DFT results

formula & symmetry & system & theory & median mean free path (MFP) of heat-conducting phonons [nm] & thermal-conductivity-weighted median phonon group velocity [km s⁻¹] & median lifetime of the phonons responsible for heat conduction [ps] \\
\hline
SrLu2O4 & Cmcm & at 600 K & r²SCAN & 12 & 2.5 & 4.5 \\
FeSiP$_{3}$O$_{11}$ & R-3c, no. 167 & temperature: 300 K & r2SCAN+U & 34 & 3.4 & 10 \\
KLa$_{2}$TaO$_{6}$ & C2/m, no. 12 & temperature: 600 K & r²SCAN & 16 & 2.5 & 5.5 \\
ordered Cd$_{0.5}$Zn$_{0.5}$Se & Cm, no. 8 & temperature: 300 K & r2SCAN+rVV10 & 93 & 1.9 & 52 \\
NaHoS$_{2}$ & R-3m, no. 166 & temperature: 600 K & r²SCAN & 9.3 & 2.3 & 4.1 \\
La$_{2}$CoGeO$_{6}$ & P2$_{1}$/c, no. 14 & temperature: 300 K & r2SCAN+U & 41 & 3.0 & 12 \\
PrAlO$_{3}$ & R-3c, no. 167 & temperature: 300 K & r²SCAN & 4.4 & 3.5 & 2.1 \\
RhF4 & Fdd2 & at 600 K & r²SCAN & 16 & 2.3 & 6.1 \\